- OH-terminated α-cristobalite SiO2(101) with 4.9 single Si-OH groups per nm², band of the O-H stretch of OH bonded to Si (one mode per cell) at the reacting site after the step O-HfCl3* + H → O-HfCl2* + HCl (earlier: HfCl4 binds at O-H and loses Cl as HCl), 1.6 nm² cell: r²SCAN+rVV10 (remark: not checked against measurements; the product may have lower forms) infrared intensity (per cell, field normal to the surface) 44 km/mol